Computed values

crystal  space group  system  method  remark  average DOS within approximately ±0.4 eV of the Fermi level [states/eV per atom]  spin polarization near the Fermi level [%]  total spin magnetic moment of the cell [Bohr magnetons]  maximum local spin moment [Bohr magnetons]
tetragonal CrMn₂Pt  P4/mmm  neutral Cr_Pt, 32 atoms/cell  DFT-PBEsol  doubtful  1.003  -27.95  13.71  2.115